DFT results

| Compound | Symmetry | System | Theory | Remark | Result |
|---|---|---|---|---|---|
| ZrSiC2 | No. 156 | (0001) in-plane biaxial strain of -0.8% | PBEsol | - | harmonic mean of the directional hole effective masses 0.974 m_e; strain energy Es 1.790 meV/atom; mean in-plane normal stress in the tension-positive convention -2.749 GPa |
| ordered CsAuBr2.5Cl0.5 | No. 42 | - | PBE | - | harmonic mean of the directional hole effective masses 0.266 m_e |
| sinoite (Si2N2O) | - | (010) in-plane biaxial strain of -3% | PBEsol | doubtful | harmonic mean of the directional hole effective masses 3.711 m_e |
| CaCdZnTe3 | No. 156 | - | PBE | - | harmonic mean of the directional hole effective masses 0.439 m_e |